DFT results

With vdW-DF2, we obtain for BuOH adsorbed on bare Co(0001) (coverage 1.19 per nm², intact) a closest bonding distance of adsorbate O to surface Co of 2.27 Å.
With rev-vdW-DF2, we obtain for Co(CO)3(NO)/CoAl(110) with mixed Al/Co termination (remark: some starts fell apart, so it may be short-lived) a shortest interfacial O–Co bond, adsorbate O to surface Co of 1.99 Å, a longest Co–C bond in the adsorbed species of 2.07 Å, a longest C–O bond in the adsorbed species of 1.18 Å, a length of the Co–N bond in the adsorbed state of 1.98 Å and a length of the N–O bond in the adsorbed state of 1.47 Å.